At the DFT-r2SCAN level, orthorhombic HfTaMo (space group Imma) shows a 5d-projected electron count per Hf site in the occupied bands of 2.9, an EF-referenced center of mass of the occupied Hf 5d partial DOS of -1.27 eV, a 5d-projected electron count per Ta site in the occupied bands of 4.0, an EF-referenced center of mass of the occupied Ta 5d partial DOS of -1.69 eV, a 4d-projected electron count per Mo site in the occupied bands of 5.4 and an EF-referenced center of mass of the occupied Mo 4d partial DOS of -1.86 eV. At the DFT-r2SCAN level, X1-La₂SiO₅ shows an electron band mass of 2.00 m_0. According to DFT-r2SCAN, tetragonal Ba₂Mg₃ZnSn₄ (space group P-4m2) has a mean atomic volume of 28.3 Å³/atom. According to DFT-r2SCAN, rhombohedral V₆Au (space group R-3) has a D(EF) with spin-orbit interaction of 0.85 per eV per atom. According to DFT-r2SCAN, orthorhombic La₃Ir₄P₄ (space group Immm) has a theoretical electronic band gap Eg with SOC included of 0.00 eV. According to r2SCAN+U, trigonal RbW₂MoO₈ (space group P-3m1) has a magnetic moment of 0.00 Bohr magnetons per atom. At the r2SCAN+U shifted to the HSE06 gap level, orthorhombic NiPa₂O₆ (space group Pnnm) shows a refractive index for 589 nm light polarised parallel to the a-axis of 2.05, a real part of the refractive index for E ∥ b at 589 nm of 2.10 and a refractive index along the c axis at 589 nm of 2.10. According to DFT-r2SCAN, tetragonal CaCu₄Si₃ (space group P4/mmm) has a λ_dip (reflectance) of 450 nm and a R_min at the reflectivity dip of 20 %. At the DFT-r2SCAN level, tetragonal VMn₂CoIr₂Ga₂ (space group P-4m2) shows a resistivity–mean free path product along the worst axis of 22.1 ×10⁻¹⁶ Ω m² and a spin polarization of the current of 37 %. At the DFT-r2SCAN level, tetragonal MgInAlO₄ (space group P4₁22) shows an E above hull of 26 meV atom⁻¹, a crystal binding energy relative to isolated atoms of 5.41 eV per atom and a D_calc of 5.05 g/cm3. According to DFT-r2SCAN, tetragonal RbBa₂Bi₂O₇ (space group I4mm) has a dNN(Bi–O) of 2.07 Å, a dNN(Ba–O) of 2.55 Å and a dNN(Rb–O) of 2.72 Å. According to r2SCAN+rVV10, C13H16O3 (space group P21) has a mh at 3° to [100] of 5.5 m_0 and a hole mass along the b-axis of 26 m_0.